Task: estimate the GLLB-SC result for YInN2 in P21/m (+3% biaxial strain in the (010) plane).
Answer: calculated min. direct gap 1.141 eV

Task: estimate the DFT-PBEsol result for the hafnium tin nitride Hf3Sn3N8 in P-6, no. 174 (constrained to the Ge3Sn3N8 lattice) (remark: doubtful: a control may not isolate what it is meant to, or may not be quite as described).
Answer: calculated min. direct gap 1.185 eV

Task: estimate the rVV10 result for ordered MoS0.25Se1.75 in Pm, no. 6 (+1.2% uniaxial strain parallel to [100]).
Answer: calculated min. direct gap 1.052 eV

Q: What does DFT-r2SCAN give for TiGeO4 in Cmmm, no. 65?
A: The calculated min. direct gap is 1.712 eV.

When RbBr (Fm-3m) is measured, the band gap is 7.7 eV (single crystal).
Task: estimate the r2SCANh result for CsCl-type rubidium bromide in Pm-3m, no. 221.
Answer: calculated min. direct gap 5.778 eV

Task: estimate the DFT-PBEsol result for Li2GeMoO6 in R-3, no. 148 (under 6 GPa).
Answer: calculated min. direct gap 2.632 eV

Q: What does GFN1-xTB (tight binding) give for the molybdenum titanium sulfide MoTiS4 in P-3m1, no. 164 (under biaxial strain of -1.5% in the (0001) plane) (remark: doubtful: it relaxed to a cell whose proportions differ from the given one's by over 8%)?
A: The calculated min. direct gap is 0.422 eV.

Task: estimate the HSE06@PBE result for In3AlN4 in C2/m (+1% uniaxial strain along [001]).
Answer: calculated min. direct gap 2.340 eV